Computed values

orthorhombic Mo6Fe5BeB6 (Pmn21) | r²SCAN | density: 8.31 g/cm³ | energy above competing phases: 56 meV/atom | cohesive energy: 5.79 eV/atom | states at Fermi level: 0.43 per eV per atom
monoclinic Zr3MoN5 (C2/m) | r²SCAN | density: 6.96 g/cm³ | energy above competing phases: 30 meV/atom | cohesive energy: 6.69 eV/atom | states at Fermi level: 0.16 per eV per atom
Mo2B2O9 (P21/c) | r²SCAN | density: 3.60 g/cm³ | cohesive energy: 6.01 eV/atom
black dioptase (CuSiO3) (R-3) | r²SCAN+U+rVV10 | density: 2.99 g/cm³ | energy above competing phases: 62 meV/atom
orthorhombic Na3Ni7Al6O24 (Amm2) | r²SCAN | density: 3.90 g/cm³ | energy above competing phases: 67 meV/atom | cohesive energy: 5.06 eV/atom
V2MoO8 (Pmmn) | r²SCAN+rVV10 | density: 3.81 g/cm³ | energy above competing phases: 34 meV/atom | cohesive energy: 5.84 eV/atom
trigonal YGaMoO6 (P-31c) | r²SCAN | density: 5.34 g/cm³ | energy above competing phases: 98 meV/atom | cohesive energy: 5.87 eV/atom
Cu2Ni2Fe5O12 (C2/m) | r²SCAN | density: 5.54 g/cm³ | energy above competing phases: 31 meV/atom | cohesive energy: 4.92 eV/atom
monoclinic Ir2O5 (C2/c) | r²SCAN+rVV10 | density: 10.53 g/cm³ | cohesive energy: 5.00 eV/atom | states at Fermi level: 0.392 per eV per atom
Sc3Si (Cmcm) | r²SCAN | density: 3.09 g/cm³ | cohesive energy: 4.68 eV/atom | states at Fermi level: 0.592 per eV per atom
WMoO6 (Fm-3m) | GGA-PBEsol | density: 5.71 g/cm³ | energy above competing phases: 58 meV/atom
tetragonal Cu7O3 (P4/mmm) | r²SCAN | density: 5.97 g/cm³ | energy above competing phases: 299 meV/atom | cohesive energy: 3.74 eV/atom | states at Fermi level: 0.18 per eV per atom
tetragonal Y2AlO4 (I4/mmm) | r²SCAN | density: 5.64 g/cm³ | energy above competing phases: 260 meV/atom | cohesive energy: 6.64 eV/atom | states at Fermi level: 0.22 per eV per atom
tetragonal Cr2InSi (P4/nmm) | r²SCAN | density: 6.19 g/cm³ | energy above competing phases: 229 meV/atom | cohesive energy: 3.43 eV/atom | states at Fermi level: 0.43 per eV per atom
monoclinic Ni2Au2Se5 (P21/m) | r²SCAN+rVV10 | density: 8.05 g/cm³ | energy above competing phases: 45 meV/atom | cohesive energy: 3.65 eV/atom | states at Fermi level: 0.25 per eV per atom
monoclinic Fr5InTe4 (C2) | r²SCAN+rVV10 | density: 5.62 g/cm³ | energy above competing phases: 15 meV/atom